Calculated properties

We ran PET-OMat-S (machine-learned potential) on IrCuAl6 (P-6m2) and found that its elastic constant C44 is 27.09 GPa.

We ran MACE-MPA-0 (machine-learned potential) on PbGe3Se3Te (P4/mmm) and found that its elastic constant C44 is 14.90 GPa, its Poisson's ratio (Hill average) is 0.273, its longitudinal speed of sound in a polycrystal is 3.716 km/s, its transverse speed of sound in a polycrystal is 2.077 km/s and its elastic Debye temperature is 232.3 K.